Q: What does r²SCAN give for ReNb$_4$N$_2$ [I4/mmm, tetragonal]?
A: The net magnetic moment μ is 0.00 μ_B/atom.

Q: What does r²SCAN give for Sm$_2$Ge$_2$O$_7$ [Fd-3m, cubic] (remark: 4f moments left out)?
A: The net magnetic moment μ is 0.00 μ_B/atom.

Task: estimate the r2SCAN+U result for K$_2$FeSe$_2$O$_6$ [R-3m, rhombohedral].
Answer: G 19 GPa and E 52 GPa

Q: What does r²SCAN give for Al$_2$Mg$_3$B$_{10}$ [P6/mmm, hexagonal]?
A: The V/N is 9.0 A^3/atom.

Task: estimate the r²SCAN result for CdMgPrKS$_4$ [P3m1, trigonal].
Answer: E$_f$ -1.63 eV/atom

Task: estimate the HSE06 result for GaInZnCo [P4$_2$nm, tetragonal].
Answer: calculated energy gap 0.00 eV

Q: What does r²SCAN give for the (311) surface of Ru2TiGe [Fm-3m]?
A: The work function Φ is 3.62 eV.

Q: What does r²SCAN give for Lu$_6$SeS$_4$ [C2/m, monoclinic]?
A: The D$_{calc}$ is 9.03 g/cm3, the E$_{hull}$ (compound itself excluded from the hull) is 9 meV/atom, the cohesive energy per atom is 5.49 eV/atom and the N(E$_F$) is 0.43 per eV per atom.

Task: estimate the r²SCAN result for HgAg$_2$SiTe$_4$ [I-4, tetragonal] (temperature: 300).
Answer: lattice thermal conductivity along the most conductive direction at 300 K (BTE, r2SCAN) 0.50 W m-1 K-1, lattice contribution to the thermal conductivity at 300 K (directional average, single isotope per element, r2SCAN + BTE) 0.50 W m-1 K-1, Γ$_{4ph}$/Γ$_{total}$ of heat-carrying phonons at 300 K (r2SCAN, BTE) 32.8 %, cutoff MFP giving half of the total lattice thermal conductivity at 300 K by the BTE with the r2SCAN meta-GGA 26.7 nm, κ$_{lat}$ along the a axis at 300 K from the phonon Boltzmann equation in r2SCAN 0.50 W m-1 K-1 and b-axis lattice thermal conductivity at 300 K from the Boltzmann transport equation with r2SCAN 0.50 W m-1 K-1

Task: estimate the r2SCAN+U, Reuss's bound at 300 K result for Mn$_2$BaO$_3$ [Immm, orthorhombic].
Answer: r2SCAN+U Reuss bulk modulus B$_R$ at 300 K 105.4 GPa

Task: estimate the full matrix elements in PBEsol, on HSE06's bands result for AlAgSi$_2$As$_4$ [I-4, tetragonal] (carriers: holes).
Answer: mobility of holes computed using the full matrix elements 210 cm2/V·s

Q: What does HSE06, of the electrons alone, at long wavelengths give for LiSc(OCN)2(OH)2 [Cm]?
A: The optical anisotropy Δn is 0.197 and the index of refraction is 1.584.